Calculated properties

cadmium telluride (111)B [F-43m]/barium tritelluride (100) [P-42$_1$m] junction | r²SCAN+rVV10 | work of separation (WoS): 0.61 J/m² | shortest nearest-neighbour distance across the interface: 2.78 angstrom | interface dipole: 0.29 eV
SrSn (010) [Cmcm]/copper(II) sulfide (0001) [P6$_3$/mmc] junction | r²SCAN+rVV10 | work of separation (WoS): 1.64 J/m² | shortest nearest-neighbour distance across the interface: 2.72 angstrom | V$_{CPD}$: -3.65 eV
niobium phosphide (001) [I4$_1$md]/HZO (001) [P-1] [baddeleyite (001)] junction | r²SCAN+rVV10 (remark: this method failed a lab check: work of separation) | work of separation (WoS): 1.26 J/m²
I41/a BaAu2O4(100) on Pmn21 Cu3PSe4(110) | r²SCAN+rVV10 | work of separation (WoS): 1.35 J/m² | shortest nearest-neighbour distance across the interface: 1.66 angstrom | interface dipole: 0.55 eV
tribarium silicate (110) [I4/mcm]/ruthenium diphosphide (010) [Pnnm] junction | r²SCAN+rVV10 | work of separation (WoS): 0.72 J/m² | interface dipole: -4.52 eV
Pd$_7$Se$_4$ (010) [P2$_1$2$_1$2]/tellurium dioxide (100) [P4$_1$2$_1$2] junction | r²SCAN+rVV10 (remark: this method failed a lab check: work of separation) | work of separation (WoS): 0.34 J/m²
Zn(0001) on TiO2(110) (rutile structure) | r²SCAN+rVV10 (remark: this method failed a lab check: a work of adhesion's change between two substrates) | interfacial cleavage energy: 0.61 J/m² | work of adhesion W$_{ad}$ (at most 2γ_metal): 0.61 J/m² | contact angle: 87 °
Pnma GeSe(100) on P3121 GeO2(10-11) | r²SCAN+rVV10 | work of separation (WoS): 0.47 J/m² | interface dipole: -1.16 eV
beryllium oxide (11-20) [P6$_3$mc]/Ga$_3$PO$_7$ (11-20) [R3m] junction | r²SCAN+rVV10 | work of separation (WoS): 1.45 J/m² | interface dipole: 0.15 eV
niobium phosphide (001) [I4$_1$md]/zirconium silicon sulfide (001) [P4/nmm] junction | r²SCAN+rVV10 (remark: the work of separation and contact potential missed their lab checks) | work of separation (WoS): 0.87 J/m² | V$_{CPD}$: -0.33 eV
Pd$_2$Ge (10-10) [P-62m]/copper aluminum disulfide (101) [I-42d] junction | r²SCAN+rVV10 (remark: this method failed a lab check: work of separation) | work of separation (WoS): 1.09 J/m²
tin (100)/orthorhombic perovskite-structured lanthanum scandate (010) interface | r²SCAN+rVV10 (remark: this method failed a lab check: a work of adhesion's change between two substrates) | interfacial cleavage energy: 0.51 J/m² | work of adhesion W$_{ad}$ (at most 2γ_metal): 0.51 J/m² | contact angle: 98 °
Pbcn Mo2C(010) on Ibam SiS2(010) | r²SCAN+rVV10 (remark: this method failed a lab check: work of separation) | work of separation (WoS): 1.42 J/m²
calcium sulfide (100) [Fm-3m]/iron trigallide (001) [P4$_2$/mnm] junction | r²SCAN+rVV10 | work of separation (WoS): 0.49 J/m² | shortest nearest-neighbour distance across the interface: 2.45 angstrom | interface dipole: -0.58 eV
TmIn$_3$ (110) [Pm-3m]/Al$_6$Ge$_5$ (10-11) [R-3c] junction | r²SCAN+rVV10 (remark: this method failed a lab check: work of separation) | work of separation (WoS): 1.50 J/m²
Ir$_2$Si (100) [Pnma]/gallium arsenide (100) [F-43m] junction | r²SCAN+rVV10 (remark: this method failed a lab check: work of separation) | work of separation (WoS): 2.93 J/m²
aluminum phosphate (10-10) [P3$_1$21]/yttrium tantalate (001) [P2/c] junction | r²SCAN+rVV10 | work of separation (WoS): 0.97 J/m² | interface dipole: -0.29 eV
silicon (111) [Fd-3m]/magnesium molybdate (110) [C2/m] junction | r²SCAN+rVV10 | work of separation (WoS): 0.81 J/m² | interface dipole: 1.33 eV
Re(0001) on AlPO4(10−12) (berlinite structure) | r²SCAN+rVV10 (remark: this method failed a lab check: a work of adhesion's change between two substrates) | interfacial cleavage energy: 0.94 J/m² | work of adhesion W$_{ad}$ (at most 2γ_metal): 0.94 J/m² | contact angle: 135 °
Pbcn W2C(111) on I41md NbAs(001) | r²SCAN+rVV10 (remark: the work of separation and contact potential missed their lab checks) | work of separation (WoS): 2.93 J/m² | V$_{CPD}$: -0.23 eV
Co$_2$Al$_9$ (101) [P2$_1$/c]/Cu$_2$MgSiSe$_4$ (110) [Pmn2$_1$] junction | r²SCAN+rVV10 (remark: this method failed a lab check: work of separation) | work of separation (WoS): 0.93 J/m²
Ni$_3$Sn$_4$ (001) [C2/m]/gallium antimonide (100) [F-43m] junction | r²SCAN+rVV10 (remark: this method failed a lab check: work of separation) | work of separation (WoS): 1.32 J/m²
Fm-3m Co2MnAl(100) on I4/mmm KrF2(101) | r²SCAN+rVV10 (remark: this method failed a lab check: work of separation) | work of separation (WoS): 4.61 J/m²
zinc aluminate (111) [Fd-3m]/molybdenum diselenide (0001) [P6$_3$/mmc] junction | r²SCAN+rVV10 | work of separation (WoS): 0.37 J/m²